DFT results

[r2SCAN] ZrWNi6 [P-6m2, #187]: net magnetic moment = 0.00 μB/atom
[r2SCAN+rVV10] Sr(111) on Nb2C(01−11) (anti-CdI2 structure): work of separation = 1.79 J/m², work of adhesion (at most twice the metal's surface energy) = 0.859 J/m², contact angle = 0 degrees, spacing = 2.71 Å
[r2SCAN+rVV10] tetragonal Ba3SiO5(001) with a cubic C(100) overlayer: work of separation = 1.23 J/m², shortest distance across = 1.38 Å, interface dipole = 4.32 eV
[r2SCAN+rVV10 with HSE06 band edges] monoclinic ZrO2(11-1)/cubic CdTe(100): valence offset (film less substrate) = -3.28 eV, conduction offset (film less substrate) = 0.628 eV
[r2SCAN+rVV10 with HSE06 band edges] P42/mnm MgF2(100) on C2/m In2Ge2O7(110): valence offset (film less substrate) = -2.84 eV, conduction offset (film less substrate) = 2.91 eV
[r2SCAN+rVV10 with HSE06 band edges] cubic SiGe(110) with a hexagonal Ti(10-11) overlayer (remark: this method failed a lab check: a barrier's change between two metals on one substrate): electron barrier = 0.660 eV, hole barrier = 0.348 eV
[r2SCAN] Ti3P [I-4, #82], (211) face: surface energy = 2.27 J/m2
[r2SCAN+rVV10] Fm-3m KI(100) on Fm-3m RbI(100): work of separation = 0.312 J/m², shortest distance across = 3.52 Å
[r2SCAN+rVV10] cubic Li2Te(111) with a 1T'-MoTe2(001) overlayer: shortest distance across = 3.09 Å, interface dipole = 0.215 eV
[HSE06 + SOC] CdTe/Zn0.25Mg0.75Te on CdTe(110): electron barrier from the first layer into the second = 0.691 eV, hole barrier from the first layer into the second = 0.424 eV, theoretical first layer's gap = 1.27 eV, theoretical second layer's gap = 2.38 eV
[r2SCAN+rVV10 with HSE06 band edges] tetragonal SnO2(101)/SiO2(101) [P41212], fit 3: valence offset (film less substrate) = 0.396 eV, conduction offset (film less substrate) = -4.31 eV
[r2SCAN+rVV10] bcc Ta(110) with a cubic CoSi2(110) overlayer, fit 2: work of separation = 4.69 J/m², shortest distance across = 2.39 Å, contact potential = 0.0297 eV
[r2SCAN+rVV10] hexagonal LiO(11-20) with a cubic AuZn(110) overlayer: shortest distance across = 1.91 Å, interface dipole = 1.80 eV
[r2SCAN+rVV10 with HSE06 band edges] P42/mnm SnO2(100) on R-3c Ga2O3(10-11): valence offset (film less substrate) = -0.113 eV, conduction offset (film less substrate) = -1.89 eV
[PBEsol] Ir2GaAl [P4/mmm, #123], (102) face: surface energy = 1.60 J/m2
[r2SCAN] Ir4Be3Si [I4/mmm, #139], (211) face: surface energy = 2.88 J/m2
[r2SCAN+rVV10] Pm-3m KMgF3(110) on P3121 BaZnO2(01-12): work of separation = 1.52 J/m², shortest distance across = 2.02 Å, interface dipole = 0.459 eV
[r2SCAN+rVV10 with HSE06 band edges] hexagonal AlN(10-10)/tetragonal BaAu2O4(100): valence offset (film less substrate) = -0.248 eV, conduction offset (film less substrate) = 2.39 eV
[HSE06] PbHg3CdZn4Sn3O16 [P1], carriers: electrons: electron mass in HSE06, in the lightest direction = 0.20 mₑ, electron mass in HSE06, in the heaviest direction = 0.22 mₑ, assured density-of-states mass of the electrons in HSE06 = 0.20 mₑ, complexity factor of the electrons in HSE06 = 1, assured complexity factor of the electrons in HSE06 = 1, least vertical distance from the electrons' band to the next, near its edge, in HSE06 = 2.68 eV
[r2SCAN] BiMgZnInO6 [Pna21]: net magnetic moment = 0.00 μB/atom
[r2SCAN+rVV10] tetragonal Sr4As2O(001) with a cubic BaSnO3(100) overlayer: work of separation = 2.21 J/m², shortest distance across = 2.48 Å, interface dipole = 0.429 eV
[r2SCAN+rVV10] P42/mnm MgF2(110) on P3121 GeO2(10-10), fit 3: work of separation = 0.734 J/m², shortest distance across = 1.77 Å, interface dipole = 0.179 eV
[r2SCAN+rVV10] orthorhombic Zr3N4(100) with a trigonal MgCl2(0001) overlayer: work of separation = 0.276 J/m², shortest distance across = 2.98 Å, interface dipole = -0.558 eV
[r2SCAN+rVV10] rhombohedral Bi2Te2S(0001) with a cubic LaAlO3(110) overlayer: work of separation = 0.355 J/m², shortest distance across = 3.19 Å, interface dipole = 0.00835 eV
[r2SCAN+rVV10 with HSE06 band edges] cubic AlAs(110)/monoclinic Ba3As14(010): valence offset (film less substrate) = -0.334 eV, conduction offset (film less substrate) = -0.112 eV
[r2SCAN+rVV10] tetragonal GeO2(101) with a trigonal CaI2(0001) overlayer: work of separation = 0.191 J/m², shortest distance across = 3.36 Å, interface dipole = -0.0671 eV
[vdW-DF-cx] MgNb2N2 [R-3m, #166], without spin polarization: bulk modulus = 213 GPa
[r2SCAN+rVV10] P-31m PbSb2O6(11-20) on R-3m MgB9N(0001), fit 2: work of separation = 3.54 J/m², shortest distance across = 1.46 Å, interface dipole = -0.405 eV
[r2SCAN+rVV10] Ni(001) on SiO2(0001) (quartz structure): spacing = 2.84 Å
[r2SCAN+rVV10 with HSE06 band edges] tetragonal SrCu2O2(100) with a fcc Al(111) overlayer (remark: this method failed a lab check: a barrier's change between two metals on one substrate): electron barrier = 2.00 eV, hole barrier = 1.09 eV
[r2SCAN+rVV10 with HSE06 band edges] orthorhombic Cs2Se3(110) with an orthorhombic ZrPtGe(001) overlayer (remark: this method failed a lab check: a barrier's change between two metals on one substrate): electron barrier = 0.144 eV, hole barrier = 1.49 eV
[r2SCAN+rVV10] rhombohedral GeTe(11-20) with a fcc Pt(111) overlayer: shortest distance across = 2.37 Å, interface dipole = 1.08 eV